DFT results

Compound	Symmetry	Functional	Largest single-site spin moment (m_max) [μB]
VCsSe2O6	Cc, monoclinic	DFT-r2SCAN	1.850